Simulation summary

SiTeS (P3221); r²SCAN; V/N: 42.9 A^3/atom
CrRu3B8 (Pmm2, no. 25); PBEsol; V/N: 8.6 A^3/atom